formula  system  theory  number of broken back bonds in the cell
Nb(110) surface carrying 1.1 adsorbed hydrogen atoms per nm², with no termination before adsorption  0.92 nm² cell  r²SCAN+rVV10  0